Computed values

MgNi₂Al (P4/mmm) by hybrid DFT (HSE06) -> calculated band gap 0.00 eV
C₆H₁₂S₂ (P1̄), at 1.5 GPa by M06-SX -> calculated band gap 3.62 eV
FeCo₄Ni₈ (C2/m), at 8 GPa by DFT (r2SCAN) -> calculated band gap 0.00 eV
SrCaPd₈Sn₄ (I422) by N12-SX -> calculated band gap 0.00 eV
Ba₂UMnS₆ (Fm3̄m), +1.5% uniaxial strain along [110], other dimensions held by r2SCAN+SOC -> calculated band gap 0.27 eV
Cu₆GaSb (Pmm2), +6.75% shear strain between [001] and [100] by r2SCAN+rVV10 -> calculated band gap 0.00 eV
BaGa₂Te₄ (Cccm), on the lattice of SrGa2Te4 by HSE06@PBE -> calculated band gap 1.10 eV
B₂S₂O₉ (C2) by HSE06+D3 -> calculated band gap 9.33 eV
WCo₄Ga₃ (P4/mmm) by PBEsol+SOC -> calculated band gap 0.00 eV
SiHBr₃ (P6₃), at 4 GPa by vdW-DF-cx -> calculated band gap 3.72 eV
In₄BNSb₄ (R3m) by DFT (r2SCAN) -> calculated band gap 0.00 eV
MgB₂S₄ (I4/m) by B3LYP -> calculated band gap 3.76 eV
Al₄SiS₄ (Cc) by hybrid DFT (HSE06) -> calculated band gap 0.00 eV
In₇P₄As₃ (R3m), R3m order with 43% unlike pairs by DFT (r2SCAN) -> calculated band gap 0.53 eV
BaCu (Pnma) by TM -> calculated band gap 0.00 eV
KLiSe (P4/nmm) by CAM-B3LYP -> calculated band gap 6.32 eV
C₁₄H₈CuP₆O₂ (P1̄), at 3 GPa by SOGGA11 -> calculated band gap 0.00 eV
C₅H₄N₂O₃Te₂ (P1̄), at 2 GPa by rev-vdW-DF2 -> calculated band gap 1.30 eV
MoN (Pm3̄m) by hybrid DFT (HSE06) -> calculated band gap 0.00 eV [measured: MoN (phase not stated): band gap = 0 eV (a metal, no gap)]
C₆H₆IP (P2₁/m) by HSE06+D3 -> calculated band gap 3.64 eV
SrSnHf₂O₆ (R3) by DFT (PBEsol) -> calculated band gap 2.82 eV
Ga₃Al₄N₃As₄ (Imm2) by DFT (r2SCAN) -> calculated band gap 0.00 eV
MnFe₅Ga₄ (P4/mmm), +3.38% shear strain between [100] and [001] by PBEsol+DMFT -> calculated band gap 0.00 eV
Nb (R-3m) by DFT (r2SCAN) -> calculated band gap 0.00 eV [measured: Nb (phase not stated): band gap = 0 eV (a metal, no gap)]
MgNb₅O₁₂ (C2) by DFT (r2SCAN) (remark: doubtful: a missing or small moment may come from starting with too little spin, or none) -> calculated band gap 0.00 eV
Ag5Li3 (P4/mmm), +0.5% biaxial strain in the (110) plane by hybrid DFT (HSE06) -> calculated band gap 0.00 eV
Ag₂MnTeO₆ (R3) by hybrid DFT (HSE06) -> calculated band gap 2.45 eV
Fe₆InGe (P4/mmm) by GAM -> calculated band gap 0.00 eV
Mn₅Pt₄Au (P4/mmm), no spin by MVS -> calculated band gap 0.00 eV
SrWF6 (Fm-3m), started as Fm-3m by DFT (PBEsol) -> calculated band gap 0.00 eV
Ta4Ni3 (P6/mmm) by DFT (PBEsol) -> calculated band gap 0.00 eV
ZrIr₂Au (P4/mmm) by vdW-DF-cx -> calculated band gap 0.00 eV